Ge-doped β-Ga₂O₃ (C2/m, 2.5% of Ga sites substituted, 9.5×10²⁰ cm⁻³), uncharged dopants in a regular array, each next to 4 oxygen atoms, r2SCAN lattice as before doping, mirror-only site symmetry, SOC ignored / r²SCAN (remark: the same calculation in HSE06 missed its lab check; another form is close in energy, and other methods may prefer it) / calculated ΔE_g on doping (host-like band edges) -0.073 eV
4H-SiC (P63mc) doped with 3.8×10²⁰ cm⁻³ P (0.781% of the C sublattice), neutral dopants periodically arranged on quasi-cubic sites (4 Si neighbors, symmetry 3m), undoped lattice constants from r2SCAN, SOC omitted / r²SCAN (remark: the same calculation in HSE06 missed its lab check; another form is close in energy, and other methods may prefer it) / calculated ΔE_g on doping (host-like band edges) -0.039 eV
Ta-substituted 2H-WSe₂ (P63/mmc, 4.17% of W replaced, N_Ta = 6.7×10²⁰ cm⁻³), layered crystal in bulk form, neutral dopant superlattice, r2SCAN+rVV10 cell parameters of the undoped host, SOC excluded / LAK on r2SCAN+rVV10 geometries (remark: the same calculation in HSE06 missed its lab check) / calculated ΔE_g on doping (host-like band edges) -0.041 eV
Nb-doped 2H-MoSe₂ (P63/mmc, 12.5% of Mo sites substituted, 2.0×10²¹ cm⁻³), layered crystal in bulk form, neutral dopant superlattice, r2SCAN+rVV10 cell parameters of the undoped host, SOC excluded / LAK on r2SCAN+rVV10 geometries (remark: the same calculation in HSE06 missed its lab check) / calculated ΔE_g on doping (host-like band edges) -0.093 eV
SiGe (F-43m) with N on 0.926% of the Si sites (2.2×10²⁰ cm⁻³), ordered alloy, periodic array of neutral dopants, at the undoped r2SCAN lattice, no spin-orbit coupling / TASK on r2SCAN geometries (remark: not checked against measurements; other states lie between the host-like edges) / calculated ΔE_g on doping (host-like band edges) 0.030 eV
Mg-substituted GaN (P63mc, Ga-site dopant fraction 1.39%, dopant density 6.1×10²⁰ cm⁻³), non-SOC calculation, ordered array of neutral impurities, host at its undoped r2SCAN lattice constants / r²SCAN (remark: the same calculation in HSE06 missed its lab check) / calculated ΔE_g on doping (host-like band edges) 0.007 eV
SnO₂ (P42/mnm) doped on the O site at an atomic ratio Cl/(Cl+O) of 2.08% (1.1×10²¹ cm⁻³), neutral dopant superlattice, r2SCAN cell parameters of the undoped host, mm2 (C_2v) symmetry at the dopant, SOC excluded / TASK on r2SCAN geometries (remark: the same calculation in HSE06 missed its lab check; another form is close in energy, and other methods may prefer it) / calculated ΔE_g on doping (host-like band edges) -0.021 eV
0.463 at.% B-substituted Si (Fd-3m, impurity density 2.3×10²⁰ cm⁻³), non-SOC calculation, ordered array of neutral impurities, host at its undoped r2SCAN lattice constants / r²SCAN (remark: the same calculation in HSE06 missed its lab check) / calculated ΔE_g on doping (host-like band edges) -0.009 eV